At the PBEsol on r2SCAN geometries level, a Mg interstitial defect in tantalum diboride (TaB$_{2}$) (P6/mmm) (remark: not checked against measurements; it pushes an atom of B off its site) shows a solution energy of Mg relative to bulk Mg of 9.93 eV. According to r2SCAN+rVV10 with PBEsol's Born charges and ε∞, rs-MgO (16-f.u. supercell, 8 Mg replaced with Cd) (1 SQS cell, unstressed, sp. gr. P1, a$_{pc}$ ≤ b$_{pc}$ ≤ c$_{pc}$, monodomain, 0 K, const. strain) (remark: this method missed its lab check; r2SCAN+rVV10 misses the rise in permittivity seen in real (Be,Mg)O films) has a Tr(ε$_{static}$)/3 of 24.0, an a-axis static dielectric constant of 21.7, an ε$_{b}$(0) of 22.7 and a static permittivity parallel to the c axis of 27.7. According to LDA, a 6-layer stack of MoS2 in AbA CaC AbA BcB CaC AbA stacking (sites lettered from the bottom, anions in capitals) (remark: not checked against measurements) has a unit-cell parameter frozen at the single-layer value of 3.120 Å, an electrostatic potential offset between vacuum plateaus (top minus bottom) of -249.5 mV and a perpendicular 2D polarization P$_{⊥}$ (positive from bottom to top) of -2.209 pC/m. According to HSE06, a regular As-As bond with added Cl near the interface of Al2O3 on As-terminated In0.5Ga0.5As(001) (1.2 Å into the In0.5Ga0.5As from interface 1, the upper As-terminated (001) face of In0.5Ga0.5As against Al2O3) (remark: one site in one model) has a M$_{tot}$ (spin) for charge state +2 of 1 μB, a nearest-neighbor distance of the Cl atom, to As, charge state +2 of 2.270 Å, an IAO atomic charge of Cl for the defect in charge state +2 of -0.19 e and a Hirshfeld spin on the main spin-bearing atom, As, q = +2 of 0.68 μB. At the RPBE + harmonic transition-state theory on rescaled r2SCAN geometries and vibrations level, Ar diffusing interstitially in Ru$_{2}$Al$_{3}$ (I4/mmm) ([001] direction, where diffusivity is lowest) (remark: not checked against measurements; the small cell strains the interstitial, raising its energy; the small cell strains the saddle, raising its energy; a lower path may have been missed; most of the impurity would be trapped at vacancies, so a measured diffusivity would be lower) shows a log10 of the diffusion coefficient in m²/s at 100 °C of -27.9, a log10 of the diffusion coefficient in m²/s at 400 °C of -17.9, a log10 of the diffusion coefficient in m²/s at 800 °C of -13.5, an effective activation energy of diffusivity, −k$_{B}$ d(ln D)/d(1/T), at 400 °C of 1.63 eV and a log10 D$_{0}$ (D$_{0}$ in m²/s, T = 400 °C) of -5.8. According to rev-vdW-DF2, the dissociation of adsorbed H$_{2}$O into adsorbed OH and H on C$_{6}$H$_{6}$-precovered Mo(321) (1.2 C$_{6}$H$_{6}$ per nm²) (supercell area of 1.67 nm²) has a d(O–H) at the transition state for the bond being cleaved of 1.26 Å, an imaginary frequency of the transition state (magnitude, rigid slab) of 1382 cm^-1, a net adsorbate charge at the transition state from Bader analysis of -0.43 e and a change in forward activation energy on including zero-point energy of -0.20 eV. At the r2SCAN molecular dynamics level, the recoil ejection of SiBr from the surface of p(2×2)-reconstructed Si(100) slab (initially adsorbate-free, tilted dimers) with HBr added at an areal density of 3.4 nm⁻² (recoil: 19.03 eV to whole SiBr, direction: outward normal, Si-Si bonds to surface: 3, depth of group's Si below highest atom: 2.07 Å, cell: 1.18 nm², temperature: 0 K, one trajectory) shows an upward displacement of the SiBr after 72.39 fs of 3.53 Å, an upward displacement of the SiBr after 84.35 fs of 4.02 Å, an upward displacement of the SiBr after 96.89 fs of 4.51 Å, an upward displacement of the SiBr after 109.94 fs of 5.01 Å and an upward displacement of the SiBr after 123.14 fs of 5.51 Å. At the transition-state theory with Eckart tunneling on PW6B95-D3(BJ)//ωB97X-D3(BJ) level, the gas-phase silylation Cu(iPr-amd) + SiH2Cl2 → Cu(SiHCl2) + HiPr-amd (HiPr-amd: N,N'-diisopropylacetamidine, iPr-amd: N,N'-diisopropylacetamidinate) (remark: not checked against measurements; overstated, as the saddle lies below the reactants; the pair may be trapped as a complex) shows a decadic logarithm of the reaction rate constant in cm³ per molecule per second at 100 °C in the high-pressure limit of -11.5, a decadic logarithm of the reaction rate constant in cm³ per molecule per second at 200 °C in the high-pressure limit of -12.4, a decadic logarithm of the reaction rate constant in cm³ per molecule per second at 300 °C in the high-pressure limit of -12.9 and a decadic logarithm of the reaction rate constant in cm³ per molecule per second at 400 °C in the high-pressure limit of -13.2. According to PBEsol ΔSCF on r2SCAN+rVV10 geometries, a C atom (bonded to H and C, and to 2 Ru of the surface; one of 2 alike) of intact adsorbed C2H2 on Ru(0001)-(2×2) with 0.25 ML of O in hcp sites (adsorbed at an areal density of 0.99/nm²) (remark: not checked against measurements) has a C 1s CLS (ref. C bonded to H and C in gaseous C$_{2}$H$_{2}$, work function of the adsorbate-free surface added) of -2.56 eV. According to HSE06 on r2SCAN geometries, an H atom (neighbours Ga at 1.67 Å (which has 4 O), In at 2.03 Å (4 O); nearest O at 2.35 and 2.36 Å) at an O vacancy with one H 2.1 Å away (charge -1; as H on metal; the missing O was bonded to 1 In and 2 Ga; the metals nearest to the vacant site are Ga at 1.4 Å, In at 1.7 Å, Ga at 2.5 Å, Ga at 3.4 Å and Ga at 3.4 Å) in amorphous InGaO_x (In/Ga = 1/1) (remark: such values missed their lab check, which had only other elements; a learned potential made the glass; the structure isn't a minimum in HSE06; metals trap two of the electrons, and in HSE06 such forms are almost never as stable as charge +1) has a C_Q(²H) of 0.046 MHz and an electric field gradient asymmetry parameter of 0.69. According to r2SCAN+rVV10, a C atom (in a molecule with no bond to the surface; bonded to 3 H and O; one of 3 alike) of intact adsorbed SiPh(OMe)3 on α-cristobalite SiO2(101) with 2.4 OSiMe3 and 2.4 OH per nm² (coverage 0.61 per nm²) (remark: one of several forms of this termination) has an interatomic distance between bonded C and H atoms of 1.09 Å, an interatomic distance between bonded C and O atoms of 1.44 Å and a height z (z = 0 at the top heavy atom of the adsorbate-free surface) of -1.2 Å. According to harmonic transition-state theory on RPBE//rev-vdW-DF2, C$_{2}$H$_{4}$(ads) → CH$_{2}$CH(ads) + H(ads) on HfSi(210) (Si termination, b < c < a setting) has a base-10 logarithm of the forward reaction rate constant in s⁻¹ at 200 °C of 2.9, a base-10 logarithm of the forward reaction rate constant in s⁻¹ at 300 °C of 4.5, a base-10 logarithm of the forward reaction rate constant in s⁻¹ at 400 °C of 5.6, a common logarithm of the rate constant of the back reaction in s⁻¹ per site, at 300 °C and unit coverages of 6.2 and a reactive sticking coefficient at 300 °C (log10) of -9.0. According to ωB97X-D3(BJ), the gas-phase addition Mo((CH3)3CN)2Cl2 + CH3OH → Mo((CH3)3CNH)((CH3)3CN)(CH3O)Cl2 has a H···O separation in the product after cleavage of this bond of 4.37 Å, a product Mayer bond order for the broken hydrogen–oxygen bond of 0.00, a length of the newly formed Mo–O bond in the product of 1.86 Å, a MBO of the newly formed Mo–O bond in the product of 0.92, a length of the newly formed H–N bond in the product of 1.01 Å and a MBO of the newly formed H–N bond in the product of 0.94. At the HSE06 on r2SCAN geometries level, a Ga atom (bonded to 5 O at 1.85 to 2.24 Å) in amorphous InGaO_x (In/Ga = 2/1) (melt-quench model no. 5, without defects) (remark: such values missed their lab check; a learned potential made the glass) shows a ⁷¹Ga quadrupolar coupling constant C_Q of 17.5 MHz. According to PBEsol ΔSCF on HSE06 geometries, an O atom (bonded to 2 Si at 1.62 Å with an angle of 147°; 3.4 Å from the defect's centre; 2.5 Å into the amorphous SiO2 from the Si0.75Ge0.25/SiO2 interface at the channel's upper face) at a Si dangling bond (backed by one Ge, one O and one Si) with added CH3 (charge 0; 0.2 Å into the amorphous SiO2 from the Si0.75Ge0.25/SiO2 interface at the channel's upper face) in a stack of HfO$_{2}$/SiO$_{2}$ on strained Si$_{0.75}$Ge$_{0.25}$(001) lattice-matched in plane to Si (remark: atoms' shifts narrowly missed their lab check; one small model of the interface; the alloy is an ordered stand-in) has an O 1s BE shift vs. the mean BE inside defect-free a-SiO$_{2}$ on the channel's top surface of 0.02 eV, an initial-state term of the O 1s binding-energy shift relative to the average line in the amorphous SiO$_{2}$ on the channel's top face without the defect of 0.04 eV and a final-state (core-hole screening) term of the O 1s binding-energy shift relative to the average line in the amorphous SiO$_{2}$ on the channel's top face without the defect of -0.02 eV. At the r2SCAN+rVV10 level, the reaction Ge-Se + NH3 → Ge-NH2 + H-Se of one molecule with one Ge-Se bond in amorphous GeSe (at one 2.4 Å bond picked as typical, with the attacked Ge bonded to 4 Se, and the leaving Se to 2 Ge at an angle of 98° to the bond) (remark: this method missed its lab check on reaction energies; a learned potential made the glass) shows a reaction energy ΔE referenced to the isolated molecule and the bare glass, negative if favorable of 1.25 eV. According to r²SCAN, an O atom (bonded to 1 In and 3 Zn; 3.65 Å from the defect) at an O vacancy with one H 2.9 Å away (charge -1; as H on metal; the missing O was bonded to 4 Zn; the metals nearest to the vacant site are Zn at 1.1 Å, Zn at 1.6 Å, Zn at 2.2 Å, Zn at 3.2 Å and Zn at 3.3 Å) in amorphous In-Ga-Zn-O (In:Ga:Zn = 1:1:4) (remark: such values missed their lab check; a learned potential made the glass; metals trap two of the electrons, and in HSE06 such forms are almost never as stable as charge +1; includes a lasting rearrangement of the glass) has a ¹⁷O QCC (C_Q) of 1.68 MHz and an electric field gradient asymmetry parameter of 0.48. According to LDA on r2SCAN+rVV10 geometries, a shorted capacitor of polar (Pca21) HfO2 (001) between Mo(110) electrodes (8 cation planes thick, bcc Mo strained to fit the film, abrupt single-domain model, polarization counted from cubic fluorite, with 1 O added for each outermost cation at its top interface, polarized away from the top interface) (remark: the same calculation in HSE06 missed its lab check) has a conduction-band offset from the electrode Fermi level (P away from the interface) of 1.90 eV, a Schottky barrier for electrons Φ$_{Bn}$ (P toward the contact) of 1.95 eV, a p-type Schottky barrier with polarisation pointing away from the interface of 2.39 eV and a φ$_{Bp}$ at the interface where P points from the film into the electrode of 2.35 eV. At the GGA-PBEsol level, AlN in the flat-layer P6_3/mmc-type hexagonal structure (planarity imposed), with Ca on 16.7% and Hf on 16.7% of cation sites (on a wurtzite-phase (0001) template at -2% epitaxial strain, single quasirandom Al$_{32}$Ca$_{8}$Hf$_{8}$N$_{48}$ supercell) (remark: not checked against measurements) shows an a-axis lattice parameter of 3.237 Å and a c lattice parameter of 4.735 Å. According to HSE06 on r2SCAN geometries, a Ga atom (neighbours O at 1.83, 1.84 and 1.89 Å; H at 1.63 Å; nearest metal In at 2.94 Å; 1.63 Å from the defect) at an O vacancy holding one H (charge 0; as H on metal; the missing O was bonded to 2 In and 1 Ga; nearest metals Ga at 2.0 Å, In at 2.1 Å, In at 2.2 Å, In at 3.2 Å and Zn at 3.3 Å) in amorphous In-Ga-Zn-O (In:Ga:Zn = 1:2:1) (remark: a learned potential made the glass; it may ionize in a larger cell; this form is never the stable one in HSE06) has a s contribution to the local spin moment in the PAW sphere of 0.021 electrons, a p-orbital spin population in the atom's PAW sphere of 0.029 electrons and a n$_{d}$↑ − n$_{d}$↓ in the atom's PAW sphere of 0.004 electrons. At the r2SCAN on HSE06 geometries level, a defect pair of substitutional Si on the Hf site and substitutional W on the Hf site in HZO (HfZrO$_{4}$) (Pc) (polar orthorhombic phase, Hf and Zr in alternate (001) planes, charge 0, spin 1, about C1 symmetry, nucleus: W with 7 O at 1.97 to 2.37 Å, part of the defect and with the most spin) (remark: transition-metal guests' couplings missed their lab check; the orbital term is left out, and may be large; the isotropic part lacks core polarization; in a test radical the isotropic part was over 25% off the all-electron value) shows a b(¹⁸³W) (hyperfine tensor with A∥ = a + 2b) of 9.05 MHz. At the harmonic transition-state theory on RPBE//rev-vdW-DF2 level, the reaction Rh(chd)* + O* → Rh(cyclo[CH2CHCHCHCHCH])* + OH* on Rh(100) (chd: 1,3-cyclohexadiene) (remark: a lower path, on which other bonds change too, may exist) shows a lg(k$_{f}$/s⁻¹) at 200 °C, site-normalised, unit coverages of 3.4, a lg(k$_{f}$/s⁻¹) at 300 °C, site-normalised, unit coverages of 5.0 and a lg(k$_{f}$/s⁻¹) at 400 °C, site-normalised, unit coverages of 6.2. According to rev-vdW-DF2//r2SCAN+rVV10, the etch step (*Ge)(*GeH)GeBr2 → the surface without it + GeBr2(g) (GeBr2 leaving; once the site has reacted with 1 HBr) on H/Ge(110) at a coverage of one H on every top-layer Ge atom (cell area 1.36 nm²) (remark: r2SCAN+rVV10 missed its lab check on barriers) has an E$_{act}$ of 0.53 eV, a reverse barrier height measured from the adsorbed product state of 0.84 eV and an overall activation barrier including desorption (largest uphill energy difference from any state to a later one) of 0.63 eV. According to binary-encounter-Bethe (BEB) theory on G0W0 levels//ωB97X-D3(BJ), gaseous OtBu (name: tert-butoxyl radical) (remark: not checked against measurements) has a peak position of the electron-impact ionization cross section of 78 eV.